Calculated properties

HSE06 predicts that an O atom (bonded to 3 Hf at 1.92 to 2.13 Å; 3.9 Å from the defect's centre; 3.2 Å into the amorphous HfO2 from the other interface) at an O vacancy (charge +2; 5.5 Å into the amorphous HfO2 from the interface) in a stack of a-HfO2/a-SiO2 stack (remark: one small model of the interface) has an IAO atomic charge of oxygen in the electronic ground state of -0.65 e. harmonic transition-state theory on rev-vdW-DF2 predicts that the reaction MoO(Cp)* → Mo(Cp)* + O* on Mo(321) (remark: this method missed its lab check on barriers; an adsorbate's ring lies on the surface, and has nearly left its metal) has a log10 of the forward rate constant in s⁻¹ at 200 °C of 8.6, a log10 of the forward rate constant in s⁻¹ at 300 °C of 9.3 and a log10 of the forward rate constant in s⁻¹ at 400 °C of 9.9. PBE0-D3(BJ)//ωB97X-D3(BJ) predicts that the reactant complex of the gas-phase insertion ScCp2Cl + SiF2 → Sc(SiClF2)Cp2 (singlet spin state) (remark: not checked against measurements) has a ΔH_298 with respect to the isolated reactants of -102.0 kJ/mol. r2SCAN with HSE06 band edges gives vanadium replacing In in monoclinic ordered In0.125Al0.875N (Cm, monoclinic) (ordered phase of the alloy) (remark: less sure for a partly filled d or f shell; the host's gap may be too narrow; this method missed its lab check) a (+2/+1) charge transition level above the VBM of 1.74 eV, a (+2/+1) charge transition level below the CBM of 2.79 eV, a (+1/0) charge transition level above the VBM of 2.60 eV and a (+1/0) charge transition level below the CBM of 1.93 eV.